Calculated properties

Calculations on the transition state of the gas-phase protolysis YCp3 + HCl → YCp2Cl + CpH (reaction path with spin multiplicity 1) with ωB97X-D3(BJ) yield a breaking Y–C bond length of 2.72 Å, an Y-C Mayer bond order (breaking bond) of 1.02, a breaking H–Cl bond length of 1.48 Å, a H-Cl Mayer bond order (breaking bond) of 0.55, a length of the forming Y–Cl bond of 2.79 Å and a forming-bond Y-Cl Mayer BO of 0.47. With ωB97X-D3(BJ), we obtain for gaseous YEt2(NH2) (name: amidodiethylyttrium) an Y–C interatomic distance (central atom to ligand) of 2.337 Å, a distance between the yttrium and nitrogen atoms of 2.152 Å, a ∠C–Y–C of 122 degrees and an angle C-Y-N of 118 degrees.